First-principles data

When tetragonal Co5WSc2B2 in P4/mbm is calculated with r²SCAN, the mean Bader effective charge QB of Sc is 1.56 e, the mean Bader effective charge QB of W is 0.30 e, the mean Bader effective charge QB of Co is -0.46 e and the mean Bader effective charge QB of B is -0.57 e.
When orthorhombic Cu3La2 in Cmce is calculated with r²SCAN, the mean Bader effective charge QB of La is 1.11 e and the mean Bader effective charge QB of Cu is -0.74 e.
We ran r²SCAN on Mg2Pt4Zn3 in C2/m and found that its mean Bader effective charge QB of Mg is 1.63 e, its mean Bader effective charge QB of Pt is -1.12 e and its mean Bader effective charge QB of Zn is 0.41 e.
When tetragonal AgCu2Pd3 in P4/mmm is calculated with r²SCAN, the mean Bader effective charge QB of Pd is -0.22 e, the mean Bader effective charge QB of Cu is 0.26 e and the mean Bader effective charge QB of Ag is 0.12 e.
We ran r²SCAN on hexagonal Ir3NdB2 in P6/mmm and found that its mean Bader effective charge QB of Nd is 1.64 e, its mean Bader effective charge QB of Ir is -0.56 e and its mean Bader effective charge QB of B is 0.02 e.
When tetragonal Al2InTi3 in P4/mmm is calculated with r²SCAN, the mean Bader effective charge QB of Ti is 0.77 e, the mean Bader effective charge QB of In is -0.78 e and the mean Bader effective charge QB of Al is -0.76 e.
We ran r2SCAN+U+rVV10 on monoclinic V2O5H3 in Cm and found that its mean Bader effective charge QB of V is 2.08 e, its mean Bader effective charge QB of O is -1.22 e and its mean Bader effective charge QB of H is 0.65 e.
We ran r2SCAN+U on trigonal NiPbTeO6 in P-31c and found that its mean Bader effective charge QB of Pb is 2.18 e, its mean Bader effective charge QB of Ni is 1.44 e, its mean Bader effective charge QB of Te is 3.38 e and its mean Bader effective charge QB of O is -1.17 e.